According to GFN1-xTB (tight binding), PbGe2Si3C6 (P31m) has an electron effective mass m* of 0.97 mₑ.

At the PBEsol level, ordered Si0.25Ge0.75O2 (C2) shows an electron effective mass m* of 0.50 mₑ.

According to PBEsol, a 2D form of ordered MoSe1.5Te0.5 has an electron effective mass m* of 0.63 mₑ.

At the PBE level, Li2CdSnS4 (Pmn21) shows an electron effective mass m* of 0.27 mₑ.

At the PBE level, a 2D form of WSTe (P-3m1) (3 layers) (remark: doubtful: the gap is so narrow that the bands may be inverted) shows an electron effective mass m* of 0.70 mₑ.

At the PBEsol level, Hf2PtNiGe2 (R3m) shows an electron effective mass m* of 0.79 mₑ.

According to PBEsol, ordered Li2Zr0.5Ti0.5SiO5 (P4mm) has an electron effective mass m* of 1.85 mₑ.

At the LDA level, LaGe2NbO8 (I-4m2) (remark: doubtful) shows an electron effective mass m* of 2.34 mₑ.

According to LDA, a sheet of Bi3SbSe3Te3 (Cm) (2 layers) has an electron effective mass m* of 0.09 mₑ.

At the PBEsol+D3(BJ) level, a 2D form of PAsO4 (Pnma) (2 layers) (remark: doubtful) shows an electron effective mass m* of 1.80 mₑ.

At the PBEsol level, cubic lanthanum aluminate shows an electron effective mass m* of 0.52 mₑ.

According to PBEsol, HfSiC2 (P3m1) has an electron effective mass m* of 0.84 mₑ.

At the r2SCAN level, Cd2Bi2S4IBr (Cm) shows an electron effective mass m* of 0.35 mₑ.

At the rev-vdW-DF2 level, GeSb2STe3 (R3m) (remark: doubtful: the gap is so narrow that the bands may be inverted) shows an electron effective mass m* of 0.15 mₑ.

According to SCAN, a 2D form of MoW2S6 (Cm) (1 layer) has an electron effective mass m* of 0.35 mₑ.

At the rev-vdW-DF2 level, a 2D form of ordered MoS1.5Se0.5 (P21/m) (1 layer) shows an electron effective mass m* of 0.53 mₑ.

According to PBE, GeHfSiN4 (Pm) has an electron effective mass m* of 0.53 mₑ.

According to PBE+D3(BJ), a 2D form of arsenic triselenide (C2/m) (2 layers) has an electron effective mass m* of 0.13 mₑ.

According to mBJ, CdAlGaS4 (C2) has an electron effective mass m* of 0.31 mₑ.

At the PBE level, ordered Al0.75In0.25As0.5Sb0.5 (Fmm2) shows an electron effective mass m* of 0.06 mₑ.

At the r2SCAN level, Mg2SnSiN4 (P21) shows an electron effective mass m* of 0.30 mₑ.

At the rev-vdW-DF2 level, a 2D form of ordered W0.5Mo0.5STe (Cm) (1 layer) shows an electron effective mass m* of 0.51 mₑ.

At the rev-vdW-DF2 level, CdSiCl6 (R3) shows an electron effective mass m* of 0.65 mₑ.

According to r²SCAN+D3(BJ), a sheet of ScAgP2S6 (P-31c) (2 layers) has an electron effective mass m* of 2.91 mₑ.

At the GLLB-SC level, PbGe3STeSe2 (Pm) shows an electron effective mass m* of 0.36 mₑ.

At the optB88-vdW level, TiSi3O8 (P3m1) (remark: doubtful) shows an electron effective mass m* of 4.39 mₑ.

According to PBE, Cu4SO (P-43m) has an electron effective mass m* of 0.59 mₑ.

At the PBEsol+D3(BJ) level, a 2D form of ordered SnS0.5Se1.5 (P21/m) (1 layer) (remark: doubtful) shows an electron effective mass m* of 0.32 mₑ.

At the mBJ level, AlRhTa2O8 (Imm2) (remark: doubtful) shows an electron effective mass m* of 0.78 mₑ.

According to PBE, Cd3SSeTe (Imm2) has an electron effective mass m* of 0.06 mₑ.

According to PBEsol+D3(BJ), a 2D form of Sb3GaSeS3Te2 (Cm) (1 layer) has an electron effective mass m* of 0.30 mₑ.

According to SCAN, In2Al5GaAs8 (Imm2) has an electron effective mass m* of 0.12 mₑ.